We ran harmonic transition-state theory on rev-vdW-DF2 on the elementary step cyclo[CCCH2CH2CCHCH2CH]* + O* -> cyclo[CCCH2CH2CCCH2CH]* + OH* on the Ru(0001) surface (remark: this method missed its lab check on barriers) and found that its log10 of the forward rate constant in s⁻¹ (200 °C, per site at unit coverages) is 0.1, its log10 of the forward rate constant in s⁻¹ (300 °C, per site at unit coverages) is 2.4, its log10 of the forward rate constant in s⁻¹ (400 °C, per site at unit coverages) is 4.1 and its log10 of the backward rate constant in s⁻¹ (300 °C, per site at unit coverages) is 4.9.
When the reaction Mo(CH3)Cl3* + H* → MoCl3* + CH4* on Mo(110) is calculated with harmonic transition-state theory on r2SCAN+rVV10//rev-vdW-DF2 (remark: the same calculation in rev-vdW-DF2 missed its lab check on barriers; a bond is so stretched that an adsorbate may be little more than its pieces; probably too high; only an estimate, as no saddle converged; further bonds break past the saddle), the log10 of the forward rate constant in s⁻¹ (200 °C, per site at unit coverages) is 1.7, the log10 of the forward rate constant in s⁻¹ (300 °C, per site at unit coverages) is 3.9 and the log10 of the forward rate constant in s⁻¹ (400 °C, per site at unit coverages) is 5.4.
We ran harmonic transition-state theory on rev-vdW-DF2 on the surface reaction CCHCHCCHCHC* + O* ⟶ CCHCHCCHCC* + OH* on the Rh(211) slab (remark: this method missed its lab check on barriers) and found that its log10 of the forward rate constant in s⁻¹ (200 °C, per site at unit coverages) is -0.7, its log10 of the forward rate constant in s⁻¹ (300 °C, per site at unit coverages) is 1.8, its log10 of the forward rate constant in s⁻¹ (400 °C, per site at unit coverages) is 3.5 and its log10 of the backward rate constant in s⁻¹ (300 °C, per site at unit coverages) is 5.6.
When the loss of one H atom from adsorbed SiH2I to the Cu(111) surface, leaving SiHI* and H* is calculated with harmonic transition-state theory on rev-vdW-DF2 (remark: this method missed its lab check on barriers), the log10 of the forward rate constant in s⁻¹ (200 °C) is 5.4, the log10 of the forward rate constant in s⁻¹ (300 °C) is 6.6, the log10 of the forward rate constant in s⁻¹ (400 °C) is 7.4 and the log10 of the backward rate constant in s⁻¹ (300 °C, per site at unit coverages) is 8.6.
We ran harmonic transition-state theory on rev-vdW-DF2 on the dissociation step *Ni(C2H4)Cl → *NiCl + *C2H4 on the (110) facet of NiAl terminated by both Al and Ni (remark: this method missed its lab check on barriers; only an estimate, as no saddle converged) and found that its log10 of the forward rate constant in s⁻¹ (200 °C) is 4.2, its log10 of the forward rate constant in s⁻¹ (300 °C) is 6.0, its log10 of the forward rate constant in s⁻¹ (400 °C) is 7.2 and its log10 of the backward rate constant in s⁻¹ (300 °C, per site at unit coverages) is 12.0.
When the reaction Ir(EtCp)(CO)2* + H* → Ir(CO)2* + EtCpH* on Ir(111) (EtCpH: 1-ethylcyclopentadiene) is calculated with harmonic transition-state theory on r2SCAN+rVV10//rev-vdW-DF2 (remark: the same calculation in rev-vdW-DF2 missed its lab check on barriers; the saddle is only one stage's, and another may be higher; DFT didn't follow the whole path), the log10 of the forward rate constant in s⁻¹ (200 °C, per site at unit coverages) is -4.4, the log10 of the forward rate constant in s⁻¹ (300 °C, per site at unit coverages) is -1.5, the log10 of the forward rate constant in s⁻¹ (400 °C, per site at unit coverages) is 0.5 and the log10 of the backward rate constant in s⁻¹ (300 °C, per site at unit coverages) is 1.3.
When the surface reaction HN(CH3)2* → N(CH3)2* + H* on the Si-terminated PtSi(011) surface (axes b < a < c) is calculated with harmonic transition-state theory on RPBE//rev-vdW-DF2, the log10 of the forward rate constant in s⁻¹ (200 °C) is 5.3, the log10 of the forward rate constant in s⁻¹ (300 °C) is 6.6, the log10 of the forward rate constant in s⁻¹ (400 °C) is 7.6, the log10 of the backward rate constant in s⁻¹ (300 °C, per site at unit coverages) is 0.3 and the log10 of the reaction probability per collision from the gas (300 °C) is -3.6.
We ran harmonic transition-state theory on RPBE//rev-vdW-DF2 on the reaction CH3C(CH2)NH2* → CH3C(CH)NH2* + H* on Co(0001) and found that its log10 of the forward rate constant in s⁻¹ (200 °C) is 9.1, its log10 of the forward rate constant in s⁻¹ (300 °C) is 9.8, its log10 of the forward rate constant in s⁻¹ (400 °C) is 10.4, its log10 of the backward rate constant in s⁻¹ (300 °C, per site at unit coverages) is 7.8 and its log10 of the reaction probability per collision from the gas (300 °C) is -7.8.
We ran harmonic transition-state theory on optB88-vdW//rev-vdW-DF2 on O transfer from adsorbed HCHO to the Mo/Si-terminated tetragonal MoSi2(110) surface to give CH2* and O* (remark: the same calculation in rev-vdW-DF2 missed its lab check on barriers) and found that its log10 of the forward rate constant in s⁻¹ (200 °C) is 5.8, its log10 of the forward rate constant in s⁻¹ (300 °C) is 7.2, its log10 of the forward rate constant in s⁻¹ (400 °C) is 8.2, its log10 of the backward rate constant in s⁻¹ (300 °C, per site at unit coverages) is -1.3 and its log10 of the reaction probability per collision from the gas (300 °C) is 0.0.
We ran harmonic transition-state theory on RPBE//rev-vdW-DF2 on the elementary step AlClF2* + * → AlF2* + Cl* on Al3Ti(110) with Al termination and found that its log10 of the forward rate constant in s⁻¹ (200 °C) is 8.6, its log10 of the forward rate constant in s⁻¹ (300 °C) is 9.4, its log10 of the forward rate constant in s⁻¹ (400 °C) is 9.9, its log10 of the backward rate constant in s⁻¹ (300 °C, per site at unit coverages) is 11.8 and its log10 of the reaction probability per collision from the gas (300 °C) is 0.0.